Simulation summary

crystal, system, functional, remark, result
a-SiO2 with a surface OH coverage of 4.1 per nm², "reaction C8H11O2Si* + H2O → C8H12O3Si + H* at a full inhibitor layer of trimethoxy(phenyl)silane (bound by SiPh(OMe)3 + H* → SiC8H11O2* + CH4O; 2.1 per nm²), 1.45 nm² cell", ωB97M-V//r2SCAN+rVV10, r2SCAN+rVV10 missed its lab check on layers' densities and losses; a higher saddle may lie on the way; one patch of a glass that a learned potential made; the slab has a lower form, activation energy from the adsorbed state 1.74 eV; transition-state energy relative to the separated reactants 1.05 eV
"TiN(111), with a full layer of O in the places of the next N, and H on one O in three, carrying the product of O-H* + Ru(tmm)(CO)3 → O-Ru(CO)3(tmm·H)*", "reaction Ru(CO)3(tmm·H)* + H2 → RuH(CO)3(tmm·H)* + H* (with that H on an atom that held the fragment), 0.93 nm² cell", optB88-vdW//r2SCAN+rVV10, "not checked against measurements; a product has no bond to the surface, and might desorb; other bonds change too; the precursor's own reaction is doubtful; the reference surface relaxed to a lower form", "final-state energy with products adsorbed, relative to reactants at infinite separation -0.22 eV"